Crystal & Space group & Method & ΔEf [eV/atom] \\
\hline
BiAgNi6 & No. 123 & GGA-PBEsol & 0.18 \\